At the DFT-r2SCAN level, a Zn atom (bonded to 4 O; 3.69 Å from the defect) at an O vacancy (charge 0; the missing O was bonded to 1 Ga and 2 Zn; nearest metals Ga at 1.4 Å, Zn at 1.6 Å, Zn at 2.4 Å, Zn at 3.2 Å and In at 3.5 Å) in amorphous InGaZnO4 of low density (5.24 g/cm³) (remark: such values missed their lab check; a learned potential made the glass) shows a quadrupole coupling C_Q of ⁶⁷Zn of -25.2 MHz and a field-gradient asymmetry η of 0.82.